initially bare AlN(10-10), after adsorbing 2.2 HCl per nm², 0.93 nm² cell
functional: r²SCAN+rVV10
initial mean Bader charge of surface N later bonded to 1 added H: -2.42 e
mean net atomic charge (Bader) after modification, surface N with 1 added H neighbors: -2.09 e
pre-modification average N–Al back-bond distance (bonds that remain unbroken) at surface N sites that bind 1 added H: 1.804 angstrom
avg. N-Al back bond length, modified surface, intact bonds, surface N with 1 added H: 1.880 angstrom

hydroxylated monoclinic HfO2(-111), with 2.3 terminal OH and 2.3 bridging OH per nm², after adsorbing 4.6 HCl per nm², 1.31 nm² cell
functional: r²SCAN+rVV10
initial mean Bader charge of surface O later bonded to 1 added H: -1.30 e
mean net atomic charge (Bader) after modification, surface O with 1 added H neighbors: -1.31 e
pre-modification average O–Hf back-bond distance (bonds that remain unbroken) at surface O sites that bind 1 added H: 2.144 angstrom
avg. O-Hf back bond length, modified surface, intact bonds, surface O with 1 added H: 2.232 angstrom

Si(100) slab with Br surface coverage of 1.7 atoms per square nanometre, built from the bare p(2×2) surface with buckled dimers, 1.18 nm² supercell
functional: r²SCAN+rVV10
initial mean Bader charge of surface Si later bonded to 1 added Br: -0.02 e
mean net atomic charge (Bader) after modification, surface Si with 1 added Br neighbors: 0.60 e
average backbond length to Si before the modification for surface Si bound to 1 of the added Br (intact backbonds only): 2.352 angstrom
average length of the unbroken Si–Si back bonds after surface modification, for surface Si atoms with 1 added Br attached: 2.377 angstrom

hydroxylated (0001) surface of α-Al2O3, carrying 15.3 bridging OH per nm², with 0.7 HCl per nm² adsorbed, 1.37 nm² supercell
functional: r²SCAN+rVV10
initial mean Bader charge of surface O later bonded to 1 added H: -1.50 e
mean net atomic charge (Bader) after modification, surface O with 1 added H neighbors: -1.42 e
pre-modification average O–Al back-bond distance (bonds that remain unbroken) at surface O sites that bind 1 added H: 1.871 angstrom
avg. O-Al back bond length, modified surface, intact bonds, surface O with 1 added H: 1.996 angstrom